r2SCAN meta-GGA predicts that CuMgSi in No. 12 has a number of electrons in occupied 3d states per Cu atom of 9.7, a copper 3d band centre (filled states only, Fermi level at zero) of -3.87 eV, a number of electrons in occupied 3p states per Si atom of 3.7 and a silicon 3p band centre (filled states only, Fermi level at zero) of -3.83 eV.
r²SCAN+rVV10 gives F6I2Os in No. 2 a number of electrons in occupied 5d states per Os atom of 5.0, a centre of gravity of the occupied Os 5d states with respect to the top of the valence band of -4.72 eV, a number of electrons in occupied 5p states per I atom of 4.4, a centre of gravity of the occupied I 5p states with respect to the top of the valence band of -2.51 eV, a number of electrons in occupied 2p states per F atom of 5.5 and a centre of gravity of the occupied F 2p states with respect to the top of the valence band of -4.38 eV.
r2SCAN meta-GGA predicts that Ga2MoNi9 in No. 123 has a number of electrons in occupied 4d states per Mo atom of 5.3, a molybdenum 4d band centre (filled states only, Fermi level at zero) of -3.93 eV, a number of electrons in occupied 3d states per Ni atom of 8.8, a nickel 3d band centre (filled states only, Fermi level at zero) of -2.15 eV, a number of electrons in occupied 4s states per Ga atom of 1.3 and a gallium 4s band centre (filled states only, Fermi level at zero) of -7.63 eV.
r2SCAN meta-GGA gives BaLaNi10 in No. 47 a number of electrons in occupied 3d states per Ni atom of 8.9 and a nickel 3d band centre (filled states only, Fermi level at zero) of -1.81 eV.
r²SCAN+rVV10 gives AsNSr3 in No. 62 a number of electrons in occupied 4s states per As atom of 1.8, a centre of gravity of the occupied As 4s states with respect to the top of the valence band of -9.67 eV, a number of electrons in occupied 4p states per As atom of 4.9, a centre of gravity of the occupied As 4p states with respect to the top of the valence band of -1.63 eV, a number of electrons in occupied 2p states per N atom of 4.9 and a centre of gravity of the occupied N 2p states with respect to the top of the valence band of -0.95 eV.
r2SCAN meta-GGA gives Hf2MnPt in No. 123 a number of electrons in occupied 5d states per Hf atom of 3.0, a hafnium 5d band centre (filled states only, Fermi level at zero) of -2.90 eV, a number of electrons in occupied 3d states per Mn atom of 6.0, a manganese 3d band centre (filled states only, Fermi level at zero) of -1.60 eV, a number of electrons in occupied 5d states per Pt atom of 8.9 and a platinum 5d band centre (filled states only, Fermi level at zero) of -4.50 eV.
r²SCAN+rVV10 predicts that As4CeCs2In2 in No. 12 has a number of electrons in occupied 5p states per Cs atom of 5.9, a centre of gravity of the occupied Cs 5p states with respect to the top of the valence band of -8.92 eV, a number of electrons in occupied 5d states per Ce atom of 2.2, a number of electrons in occupied 4f states per Ce atom of 1.1, a centre of gravity of the occupied Ce 4f states with respect to the top of the valence band of -0.49 eV and a number of electrons in occupied 5s states per In atom of 1.0.
r2SCAN meta-GGA predicts that Ti6SiC4 in Cmcm has a number of electrons in occupied 3d states per Ti atom of 2.8, a titanium 3d band centre (filled states only, Fermi level at zero) of -2.62 eV, a number of electrons in occupied 3p states per Si atom of 3.1, a silicon 3p band centre (filled states only, Fermi level at zero) of -2.96 eV, a number of electrons in occupied 2p states per C atom of 3.4 and a carbon 2p band centre (filled states only, Fermi level at zero) of -3.24 eV.
r²SCAN+rVV10 gives Bi2HgSn in No. 166 a number of electrons in occupied 5d states per Hg atom of 9.9, a mercury 5d band centre (filled states only, Fermi level at zero) of -7.40 eV, a number of electrons in occupied 5s states per Sn atom of 1.6, a tin 5s band centre (filled states only, Fermi level at zero) of -6.92 eV, a number of electrons in occupied 5p states per Sn atom of 2.5 and a number of electrons in occupied 6s states per Bi atom of 1.9.
r2SCAN meta-GGA gives Cr9Ru4 in No. 166 a number of electrons in occupied 3d states per Cr atom of 5.1, a chromium 3d band centre (filled states only, Fermi level at zero) of -2.19 eV, a number of electrons in occupied 4d states per Ru atom of 7.2 and a ruthenium 4d band centre (filled states only, Fermi level at zero) of -2.92 eV.
r²SCAN+U gives FeNbO4 in I-4m2 a number of electrons in occupied 3d states per Fe atom of 5.6, a centre of gravity of the occupied Fe 3d states with respect to the top of the valence band of -5.43 eV, a number of electrons in occupied 4d states per Nb atom of 2.5, a centre of gravity of the occupied Nb 4d states with respect to the top of the valence band of -4.23 eV, a number of electrons in occupied 2p states per O atom of 5.0 and a centre of gravity of the occupied O 2p states with respect to the top of the valence band of -2.69 eV.
r²SCAN+U gives weberite CuF7FeNa2 in No. 15 a number of electrons in occupied 3d states per Cu atom of 9.1, a centre of gravity of the occupied Cu 3d states with respect to the top of the valence band of -2.91 eV, a number of electrons in occupied 3d states per Fe atom of 5.5, a centre of gravity of the occupied Fe 3d states with respect to the top of the valence band of -5.97 eV, a number of electrons in occupied 2p states per F atom of 5.7 and a centre of gravity of the occupied F 2p states with respect to the top of the valence band of -3.14 eV.
r2SCAN meta-GGA predicts that AgF5Ir in No. 15 has a number of electrons in occupied 4d states per Ag atom of 9.9, a centre of gravity of the occupied Ag 4d states with respect to the top of the valence band of -1.15 eV, a number of electrons in occupied 5d states per Ir atom of 6.5, a centre of gravity of the occupied Ir 5d states with respect to the top of the valence band of -3.26 eV, a number of electrons in occupied 2p states per F atom of 5.6 and a centre of gravity of the occupied F 2p states with respect to the top of the valence band of -4.86 eV.
r2SCAN meta-GGA predicts that Li3Sc3GeS8 in R-3m has a number of electrons in occupied 3d states per Sc atom of 1.6, a number of electrons in occupied 4s states per Ge atom of 1.2, a centre of gravity of the occupied Ge 4s states with respect to the top of the valence band of -8.91 eV, a number of electrons in occupied 4p states per Ge atom of 2.2, a number of electrons in occupied 3p states per S atom of 4.8 and a centre of gravity of the occupied S 3p states with respect to the top of the valence band of -2.05 eV.
r2SCAN meta-GGA gives GaMgY in No. 194 a number of electrons in occupied 4d states per Y atom of 2.5, an yttrium 4d band centre (filled states only, Fermi level at zero) of -1.91 eV, a number of electrons in occupied 4s states per Ga atom of 1.3, a gallium 4s band centre (filled states only, Fermi level at zero) of -6.30 eV, a number of electrons in occupied 4p states per Ga atom of 2.8 and a gallium 4p band centre (filled states only, Fermi level at zero) of -1.89 eV.
r²SCAN+rVV10 gives Cl3Cs2FPt in No. 38 a number of electrons in occupied 2p states per F atom of 5.7 and a centre of gravity of the occupied F 2p states with respect to the top of the valence band of -3.89 eV.
r²SCAN+U+rVV10 predicts that V3SBr6Cl in Cm has a number of electrons in occupied 3p states per Cl atom of 5.5 and a centre of gravity of the occupied Cl 3p states with respect to the top of the valence band of -3.83 eV.
r2SCAN meta-GGA gives Au3PdSn4 in No. 13 a number of electrons in occupied 4d states per Pd atom of 9.3, a palladium 4d band centre (filled states only, Fermi level at zero) of -3.28 eV, a number of electrons in occupied 5d states per Au atom of 9.6, a gold 5d band centre (filled states only, Fermi level at zero) of -5.01 eV, a number of electrons in occupied 5s states per Sn atom of 1.7 and a tin 5s band centre (filled states only, Fermi level at zero) of -7.08 eV.
r²SCAN+rVV10 gives W2MoSe6 in P-6m2 a number of electrons in occupied 5d states per W atom of 5.0, a centre of gravity of the occupied W 5d states with respect to the top of the valence band of -3.11 eV, a number of electrons in occupied 4d states per Mo atom of 5.2, a centre of gravity of the occupied Mo 4d states with respect to the top of the valence band of -3.01 eV, a number of electrons in occupied 4p states per Se atom of 4.2 and a centre of gravity of the occupied Se 4p states with respect to the top of the valence band of -3.61 eV.
r²SCAN+rVV10 gives C16H24AgKN4O12 in No. 87 a number of electrons in occupied 3p states per K atom of 6.0, a centre of gravity of the occupied K 3p states with respect to the top of the valence band of -11.38 eV, a number of electrons in occupied 4d states per Ag atom of 9.2, a centre of gravity of the occupied Ag 4d states with respect to the top of the valence band of -4.36 eV, a number of electrons in occupied 2p states per C atom of 2.5 and a centre of gravity of the occupied C 2p states with respect to the top of the valence band of -4.93 eV.
r²SCAN+U predicts that F6RuTi in No. 148 has a number of electrons in occupied 3d states per Ti atom of 1.8, a centre of gravity of the occupied Ti 3d states with respect to the top of the valence band of -6.30 eV, a number of electrons in occupied 4d states per Ru atom of 6.4, a centre of gravity of the occupied Ru 4d states with respect to the top of the valence band of -1.02 eV, a number of electrons in occupied 2p states per F atom of 5.5 and a centre of gravity of the occupied F 2p states with respect to the top of the valence band of -6.24 eV.
r2SCAN meta-GGA predicts that aluminogermanate sodalite Al3ClGe3Na4O12 has a number of electrons in occupied 2p states per O atom of 5.2, a centre of gravity of the occupied O 2p states with respect to the top of the valence band of -1.61 eV, a number of electrons in occupied 3p states per Cl atom of 5.8 and a centre of gravity of the occupied Cl 3p states with respect to the top of the valence band of -0.30 eV.
r2SCAN meta-GGA gives Ag2Ga3In8 in No. 65 a number of electrons in occupied 4s states per Ga atom of 1.3, a gallium 4s band centre (filled states only, Fermi level at zero) of -5.47 eV, a number of electrons in occupied 4p states per Ga atom of 2.0 and a gallium 4p band centre (filled states only, Fermi level at zero) of -3.83 eV.
r2SCAN meta-GGA predicts that Ba4CGaN5 in No. 14 has a number of electrons in occupied 2p states per C atom of 1.9, a centre of gravity of the occupied C 2p states with respect to the top of the valence band of -6.29 eV, a number of electrons in occupied 2p states per N atom of 4.3 and a centre of gravity of the occupied N 2p states with respect to the top of the valence band of -2.31 eV.
r²SCAN+rVV10 gives Au3Sb4Sr2Zn in No. 115 a number of electrons in occupied 5p states per Sb atom of 4.0 and an antimony 5p band centre (filled states only, Fermi level at zero) of -3.59 eV.
r²SCAN+rVV10 predicts that Cl6Rb3Zn in No. 36 has a number of electrons in occupied 4p states per Rb atom of 6.0, a rubidium 4p band centre (filled states only, Fermi level at zero) of -9.22 eV, a number of electrons in occupied 3d states per Zn atom of 10, a zinc 3d band centre (filled states only, Fermi level at zero) of -5.18 eV, a number of electrons in occupied 3p states per Cl atom of 5.6 and a chlorine 3p band centre (filled states only, Fermi level at zero) of -1.72 eV.
r2SCAN meta-GGA gives As2Li2O8Th in No. 14 a number of electrons in occupied 4p states per As atom of 1.2, a centre of gravity of the occupied As 4p states with respect to the top of the valence band of -4.20 eV, a number of electrons in occupied 2p states per O atom of 4.9 and a centre of gravity of the occupied O 2p states with respect to the top of the valence band of -1.89 eV.
r²SCAN+rVV10 gives Pb5Te4Se in I4/mmm a number of electrons in occupied 6s states per Pb atom of 1.9, a centre of gravity of the occupied Pb 6s states with respect to the top of the valence band of -7.64 eV, a number of electrons in occupied 6p states per Pb atom of 1.8, a number of electrons in occupied 5s states per Te atom of 1.8, a centre of gravity of the occupied Te 5s states with respect to the top of the valence band of -10.76 eV and a number of electrons in occupied 5p states per Te atom of 4.4.
r2SCAN meta-GGA gives Ag3Li3P2S8 in No. 1 a number of electrons in occupied 4d states per Ag atom of 9.8, a centre of gravity of the occupied Ag 4d states with respect to the top of the valence band of -2.85 eV, a number of electrons in occupied 3p states per P atom of 2.8, a number of electrons in occupied 3p states per S atom of 4.8 and a centre of gravity of the occupied S 3p states with respect to the top of the valence band of -2.77 eV.
r²SCAN+rVV10 predicts that SnSb3As in Cc has a number of electrons in occupied 5s states per Sn atom of 1.5, a centre of gravity of the occupied Sn 5s states with respect to the top of the valence band of -7.37 eV, a number of electrons in occupied 5p states per Sn atom of 2.4, a centre of gravity of the occupied Sn 5p states with respect to the top of the valence band of -3.49 eV, a number of electrons in occupied 5s states per Sb atom of 1.8 and a centre of gravity of the occupied Sb 5s states with respect to the top of the valence band of -8.81 eV.
r2SCAN meta-GGA predicts that Ga4InMg3 in No. 51 has a number of electrons in occupied 5s states per In atom of 1.2, an indium 5s band centre (filled states only, Fermi level at zero) of -5.07 eV, a number of electrons in occupied 5p states per In atom of 2.1, an indium 5p band centre (filled states only, Fermi level at zero) of -4.39 eV, a number of electrons in occupied 4s states per Ga atom of 1.4 and a gallium 4s band centre (filled states only, Fermi level at zero) of -5.72 eV.
r²SCAN+rVV10 predicts that Ag3Br8HgK3 in No. 166 has a number of electrons in occupied 3p states per K atom of 6.0, a centre of gravity of the occupied K 3p states with respect to the top of the valence band of -12.73 eV, a number of electrons in occupied 4d states per Ag atom of 9.9, a centre of gravity of the occupied Ag 4d states with respect to the top of the valence band of -1.84 eV, a number of electrons in occupied 5d states per Hg atom of 10 and a centre of gravity of the occupied Hg 5d states with respect to the top of the valence band of -5.97 eV.